Calculated properties

SnSi₂Ge₃ (space group Cm), P_Ge (site 6 of 6), 1 in 18 by PBE (remark: doubtful: it includes the strain energy of another functional's geometry) -> substitution energy E_sub 0.53 eV
CsRbNi2Cl6 (space group P-6m2) by r2SCAN -> maximum local spin moment 1.599 μ_B
Sn₂GeTe₄Se₂, 2D slab by r2SCAN+D3(BJ) -> enthalpy of formation -0.06 eV per atom
Ca₁₂BiP₂Sb₃O₃ (space group Fmm2) by revPBE+D3(BJ) -> harmonic mean of the directional hole effective masses 0.287 m₀, mixing energy relative to Ca₄BiSbO and Ca₄PSbO in the I4mm structure 4.900 meV/atom